crystal  system  method  remark  core-level Si 2p3/2 binding energy (from the vacuum level of the adsorbate-free surface, calibrated to one measured line) [eV]  core-level Si 2p3/2 binding-energy shift (relative to the substrate's own line) [eV]
dried amorphous SiO2 substrate with exposed, strained silicon sites and 1.4 × 10¹⁴ free OH groups per cm²  surface Si atom (bonded to 4 O, and to N of the adsorbate; 1.0 Å below the adsorbate-free surface's top heavy atom) beside intact adsorbed HfCp(NMe2)3, θ = 0.69 nm⁻²  PBEsol ΔSCF on r2SCAN+rVV10 geometries  its lab check passed, but had no case like this; one small patch, and a learned potential made the glass; the surface is metastable, as it has a lower form; partly dissociated, with a bond stretched by over 18%  108.19  -0.38
pristine p(2×2)-reconstructed Si(100) with buckled dimers  surface Si atom (bonded to 3 Si, and to I of the adsorbate; 0.4 Å below the adsorbate-free surface's top heavy atom; one of 2 alike) beside intact adsorbed HfI4, θ = 0.85 nm⁻²  HSE06 ΔSCF on r2SCAN+rVV10 geometries  its lab check passed, but had no case like this  105.15  0.86